Crystal, Space group, Case, Method, Remark, Result
L12 TiPd3, Pm-3m, "Sc substituting for Ti, 1 in 8", r²SCAN+rVV10, "doubtful: the k-mesh, or the interpolation on it, may be too coarse", density of states within about 0.4 eV of the Fermi level 0.257 states/eV per atom
pyrite-type PbO2, -, "Cl replacing O (Cl_O), substituted fraction x = 1/16", MS1, doubtful: it includes the strain energy of another functional's geometry, substitution energy 1.03 eV
stannite-type ZnCu2GeTe4, -, "Ag replacing Cu (Ag_Cu), substituted fraction x = 1/8", rMS-RPBEl, doubtful: it includes the strain energy of another functional's geometry, substitution energy 0.12 eV
Ga2Ru2La2C, -, "(100) slab, ≈13-Å-thick layer, indices in the ordered crystal's lattice basis", HSE06, -, density of states within about 0.2 eV of the Fermi level 0.440 states/eV per atom